First-principles data

monoclinic Ag₂NiSn (Pm) by DFT-LDA (remark: doubtful: it includes the strain energy of another functional's geometry) -> ΔHf 0.06 eV per atom
orthorhombic Ta₂Mo₂GeSi₇ (Imm2) by PET-OMat-S (machine-learned potential) -> softest optical mode frequency at q = 0 (negative if unstable) 130.6 cm-1